Simulation summary

crystal, space group, theory, result
SrAu₂Sb₂, P2₁/m, GGA-PBEsol, phonon-limited resistivity at 300 K along the best direction 32.18 μΩ cm; ratio of the highest to the lowest resistivity by direction 3.13; phonon-limited resistivity at 77 K by Ziman's formula 9.71 μΩ cm; rise of the phonon-limited resistivity with temperature at 300 K 0.340 % per K; Drude lifetime of the electrons at 300 K 7.9 fs; plasma energy in PBEsol 3.79 eV
RhPt₃Bi₈, P2/m, GGA-PBEsol, phonon-limited resistivity at 300 K along the best direction 17.85 μΩ cm; ratio of the highest to the lowest resistivity by direction 1.37; phonon-limited resistivity at 77 K by Ziman's formula 4.16 μΩ cm; rise of the phonon-limited resistivity with temperature at 300 K 0.344 % per K; Drude lifetime of the electrons at 300 K 14.1 fs; plasma energy in PBEsol 4.20 eV
Ba₄O₃, R-3m, r²SCAN, phonon-limited resistivity at 300 K along the best direction 63.87 μΩ cm
La₅B₂N₆, C2/m, r²SCAN, phonon-limited resistivity at 300 K along the best direction 27.71 μΩ cm